| Crystal | Space group | Case | Theory | Remark | Result |
|---|---|---|---|---|---|
| Ga vacancy (V_Ga) near the heterojunction of pseudomorphic Al$_{0.5}$Ga$_{0.5}$N with GaN(0001) | - | 1.0 Å into the GaN from interface 1 (Ga-face (0001) GaN against Al$_{0.5}$Ga$_{0.5}$N), site bonded to 4 N | hybrid DFT (HSE06) | one site in one model | net spin moment (charge state 0) 3 μB; shortest distance across the vacancy, N-N (charge state 0) 3.47 Å; largest Hirshfeld spin of one atom, on N (charge state 0) 0.71 μB |
| H-doped Σ9 (221)[1$\bar{1}$0] symmetric tilt grain boundary in fcc Ir | - | interstitial occupancy, solute areal density of 2.25×10¹⁴ cm⁻² | r2SCAN + Landauer transport | this method missed its lab check on pure metals' clean boundaries; may not be converged | specific resistance added to the clean boundary's 0.024 fΩ m²; specific resistance 0.659 fΩ m²; mean electron reflection probability 56.4 %; Landauer conductance per area 0.8554 ×10¹⁵ S/m² |
| gas-phase reaction between Zn(C$_{2}$H$_{5}$)$_{2}$ and atomic O yielding Zn(C$_{2}$H$_{4}$)(C$_{2}$H$_{5}$) and OH by abstraction | - | - | transition-state theory with Eckart tunneling on CCSD(T)//ωB97X-D3(BJ) | this method's rates of abstraction were about tenfold off measurements; in ωB97M-V at 300 °C it's limited by collisions, so only an upper bound; overstated, as the saddle lies below the reactants; the pair may be trapped as a complex; its basis overbinds saddles with such heavy atoms, so the barrier is probably too low | log10 of the rate constant in cm³ molecule⁻¹ s⁻¹ (100 °C, high-pressure limit) -9.2; log10 of the rate constant in cm³ molecule⁻¹ s⁻¹ (200 °C, high-pressure limit) -9.2; log10 of the rate constant in cm³ molecule⁻¹ s⁻¹ (300 °C, high-pressure limit) -9.1; log10 of the rate constant in cm³ molecule⁻¹ s⁻¹ (400 °C, high-pressure limit) -9.1 |
| the aqueous cleavage of the Si-Si bond of Si(SiH3)2(OH)-SiH3 (a cluster model of silicon) by NH3 | - | 3 further explicit waters, etchant at 1 mol/L, associative path | ωB97M-V/SMD//B3LYP-D4 | this method missed its lab check; no saddle was found, so a constrained structure stands in for it | Gibbs energy of the first transition state relative to the separated reactants (Si-N forms, 25 °C) 57.1 kJ/mol; Gibbs energy of the second transition state relative to the separated reactants (Si-Si breaks, 25 °C) 117.1 kJ/mol |
| gas-phase ligand exchange Mo(CH2CHCH2)Cp(CO)2 + Al(CH3)3 → Mo(CH3)Cp(CO)2 + Al(CH2CHCH2)(CH3)2 | - | - | PW6B95-D3(BJ)//ωB97X-D3(BJ) | not checked against measurements | reaction enthalpy at 298 K 152.6 kJ/mol |
| Cl/Si(111), coverage 2.6 Cl nm⁻², adsorbed on the clean 2×2 adatom/rest-atom reconstruction | - | reaction 1/2 Cl2(g) → Cl(surface), cell area 1.53 nm² | RPBE//r2SCAN+rVV10 | r2SCAN+rVV10 missed its lab check on metals; a rebuilt layer, which a real surface needn't reach | mean reaction energy (from zero up to this coverage) -2.44 eV; mean reaction energy (from 1.3 per nm² up to this coverage) -2.60 eV |
| oxidative addition Rh(acac)(g) + SiHCl$_{3}$(g) → RhH(SiCl$_{3}$)(acac)(g) | - | acac: acetylacetonate | ωB97X-D3(BJ) | the bond is only partly broken in the product | Hirshfeld charge on the Rh in the product 0.21 e |
| amorphous In-Ga mixed oxide with a molar In-to-Ga ratio of 2:1 | - | O atom (bonded to 2 In and 1 Ga; to 3 In and 1 Ga without the defect; 1.72 Å from the defect) at interstitial H (charge -1; as a hydroxyl; nearest metals Ga at 2.4 Å, In at 2.6 Å, Ga at 2.8 Å, In at 3.0 Å and In at 3.1 Å) | HSE06 on r2SCAN geometries | such values missed their lab check; a learned potential made the glass; metals trap two of the electrons, and in HSE06 such forms are almost never as stable as charge +1 | quadrupole coupling C_Q of ¹⁷O 3.62 MHz |
| diffusion of the interstitial N along the coincidence interface of C54 TiSi2(001) with Si-terminated 3C-SiC(111) | - | SiC strained 1.6% and 1% to fit a 3:7 ratio of surface cells at 10.7° rotation, in the setting with a shortest and c longest | DFT (r2SCAN) | this method missed its lab check; an idealized interface | migration barrier (along [110]) 2.74 eV; migration barrier (in the plane, perpendicular to [110]) 2.74 eV; migration barrier in the easiest direction minus the bulk's 1.80 eV; migration barrier in the easiest direction minus the bulk's, plus the segregation energy -0.78 eV |
| single interstitial Rh atom in a-SrTiO$_{3}$ | - | total cell charge +3, mean over cells of the lowest-energy site | DFT (r2SCAN) | a learned potential made the glass | Bader charge of Rh 1.23 e; net spin moment 0.0 μB |
| bare Ru(0001) | - | C atom (bonded to 3 H and Si) of intact adsorbed SiMeCl3, coverage 0.99 per nm² | r2SCAN on r2SCAN+rVV10 geometries | at best metastable, as a reacted form is lower | Bader charge of C (ground state) -0.87 e; Bader charge of C (with the core hole, counting its charge) -1.47 e; adsorbate's gain of Bader electrons with the core hole (which overstates the charge transfer) 0.44 |
| reaction Cu(P(CH3)3)(acac)(g) + Al(CH3)3(g) → Cu(s) + Al(acac)(CH3)2(g) + P(CH3)3(g) + CH3(g) | - | acac: acetylacetonate | rev-vdW-DF2 | this method missed its lab check, putting depositions too far uphill | electronic reaction energy -0.54 eV; reaction free energy with each gas at 1 bar (200 °C) -1.13 eV; reaction free energy with each gas at 1 bar (300 °C) -1.23 eV; reaction free energy with each gas at 1 bar (400 °C) -1.33 eV |
| second saddle point on the aqueous HF$_{2}$⁻/NH$_{4}$⁺ cleavage path of the Si-O bond of Si(OSiH$_{3}$)$_{2}$(OH)-OH (cluster model of SiO$_{2}$), HF$_{2}$⁻ attacking | - | 3 further explicit waters, etchant at 1 mol/L, its parts already together, associative path; at this point: H transfer | B3LYP-D4/C-PCM | - | Si-O distance (bond to the leaving group) 1.675 Å; magnitude of the imaginary frequency 564 cm-1 |
| titanium substituting for cobalt at the Σ3 (112)[1$\bar{1}$0] symmetric tilt grain boundary in fluorite CoSi$_{2}$ | - | solute swapped for a Co atom 1.1 Å from the plane of the boundary, one per 1.04 nm² of boundary area | DFT (r2SCAN) | not checked against measurements | segregation energy from its most stable form, off the lattice sites beside an empty Co site, in bulk CoSi2 (negative if bound) -0.50 eV |
| InP | F$\bar{4}$3m, cubic | magnesium on the indium sublattice at the In-core 30° Shockley partial dislocation, Burgers vector 1/6⟨112⟩, line along ⟨110⟩, glide plane (111), core structure: glide set, with its core atoms paired along the line, one defect per 16.7 Å of line | HSE06 on r2SCAN geometries | the same calculation in r2SCAN missed its lab check in Si; includes the potential of a charged line, which depends on the cell | binding energy to the dislocation (positive if they attract, Fermi level 65% of the way up the gap, charge +1 at the core and -1 in the bulk) 0.58 eV; binding energy to the dislocation (positive if they attract, charge -1) 0.04 eV |
| bare monoclinic HfO2(001) | - | O atom (in CHO2; bonded to C, and to Hf of the surface; one of 2 alike) of reacted HCOOH (split into CHO2 (on Hf) and H (on O)), coverage 0.95 per nm² | r2SCAN+rVV10 | the surface is metastable, as it has a lower form; other products may be lower | bond length O-C 1.24 Å; bond length O-Hf (to the surface) 2.25 Å; height above the adsorbate-free surface's top heavy atom 0.6 Å |
| wurtzite ZnO | - | interstitial arsenic atom, charge state +3, free-carrier scattering neglected, defect concentration 1 × 10²⁰ cm⁻³, T = 300 K, RTA | r2SCAN + T-matrix and Boltzmann transport | this method missed its lab check on dopants that give free carriers; the defect's scattering is probably a little low; its structure depends on the supercell's size | phonon frequency (below which 50% of the heat is carried) 1.8 THz; phonon mean free path (below which 50% of the heat is carried) 72 nm |
| monoclinic ZrO$_{2}$ | P2$_{1}$/c, monoclinic | germanium-scandium pair (Ge$_{\mathrm{Zr}}$–Sc$_{\mathrm{Zr}}$), charge 0, spin 1/2, about C1 symmetry, nucleus: Zr with 7 O at 2.04 to 2.33 Å, 2.17 Å from the atom with the most spin | r2SCAN on HSE06 geometries | a lower, rearranged state exists; the isotropic part lacks core polarization; in a test radical the isotropic part was over 25% off the all-electron value | axial ⁹¹Zr hyperfine coupling b (A∥ = a + 2b) -0.76 MHz |
| Si2CN4 | Aea2 | Co on C's site | r2SCAN with HSE06 band edges | less sure for a partly filled d or f shell; the host's gap may be too narrow; this method missed its lab check | transition level above valence band (+1/0) 1.14 eV; transition level below conduction band (+1/0) 4.64 eV; transition level above valence band (0/-1) 3.12 eV; transition level below conduction band (0/-1) 2.65 eV; transition level above valence band (-1/-2) 3.48 eV; transition level below conduction band (-1/-2) 2.29 eV |
| α-Al$_{2}$O$_{3}$ | R$\bar{3}$c, rhombohedral | carbon-carbon pair (C$_{\mathrm{Al}}$–C$_{\mathrm{O}}$), charge 0, C1 symmetry, local vibrational mode: the 3rd highest of 3 | DFT (r2SCAN) | its lab check passed, but had no case like this | isotope shift of the harmonic wavenumber (¹³C in place of ¹²C at both of the defect's C) -15.4 cm-1 |
| layered hexagonal phase of GaN containing zinc at 16.7% and titanium at 16.7% of the cation sites, constrained to stay flat | - | in-plane lattice fixed to that of wurtzite (0001) at +2% biaxial strain, one Ga$_{32}$Zn$_{8}$Ti$_{8}$N$_{48}$ special quasirandom structure | DFT (LDA) | not checked against measurements | lattice constant a 3.244 Å; lattice constant c 4.715 Å |
| amorphous In-Ga-Zn-O (In:Ga:Zn = 1:4:1) | - | O atom (bonded to 1 In, 1 Ga and 1 Zn; 2.52 Å from the defect) at an O vacancy (charge +2; the missing O was bonded to 2 In and 1 Ga; nearest metals In at 2.3 Å, Ga at 2.7 Å, In at 2.8 Å, Ga at 3.1 Å and Ga at 3.3 Å) | DFT (r2SCAN) | not checked against measurements; a learned potential made the glass; without the cell's charged background, about 0.2 eV higher per unit of positive charge; with the core hole its sign may differ | initial-state O 1s binding-energy shift (relative to its element's mean in the defect-free film) -0.29 eV; initial-state O 1s binding-energy shift (relative to the same atom without the defect) 0.14 eV |
| Ge(111) with one F bonded to every outermost Ge atom | - | etch step (*Ge)2GeF2 + HCl(g) → (*Ge)GeClF2 + *GeH (HCl breaking the Ge-Ge back bond; once the site has reacted with 1 F2), cell area 1.25 nm² | r2SCAN+rVV10 | an adsorbed atom starts beneath the surface; other bonds change too | length of the new Ge-Cl bond in the product 2.13 Å; length of the new Ge-H bond in the product 1.50 Å |
| As-vacancy defect close to the Al$_{2}$O$_{3}$-on-GaAs(001) interface (GaAs termination: Ga) | - | 1.7 Å beneath interface 1 in GaAs, upper cation-terminated (001) GaAs–Al$_{2}$O$_{3}$ interface | hybrid DFT (HSE06) | one site in one model; includes a wider rearrangement of the stack; this method missed its lab check | transition level above valence band of GaAs (+1/-1) 0.92 eV |